We ran HSE06 on r²SCAN geometries on 1.4×10²¹ cm⁻³ Be-doped InAlP2 (P-4m2 host, In-site dopant fraction 12.5%) (non-SOC calculation, ordered alloy host at its undoped r2SCAN lattice constants, periodic neutral impurity array) (remark: not checked against measurements) and found that its energy of the electron valley a fraction 0.21 from Γ toward Z, referenced to the CBM, undoped host is 0.135 eV, its doping-induced change in the energy of the conduction valley at 0.21 of the way along Γ→Z relative to the CBM is -0.021 eV, its conduction valley energy at R relative to the CB edge, undoped host is 0.323 eV and its doping-induced change in the R conduction-valley energy relative to the CBM is -0.014 eV.